| compound | symmetry | case | functional | remark | Young's modulus (at small strain) [GPa] |
|---|---|---|---|---|---|
| Re | P6₃/mmc | in tension along [10-10], other stresses relaxed | DFT (r2SCAN) | in r2SCAN the structure is unstable, or nearly so, even before it's strained | 478 |
| TaN | P6̄2m | ε-phase structure, in tension along [0001], other stresses relaxed | DFT (r2SCAN) | - | 618 |
| Ag₃Sn | Pmmn | D0a structure, axes b < c < a, in tension along [100], other stresses relaxed | DFT (r2SCAN) | - | 68 |
| TiO2 | P42/mnm | rutile-type structure, in tension along [001], other stresses relaxed | DFT (r2SCAN) | - | 406 |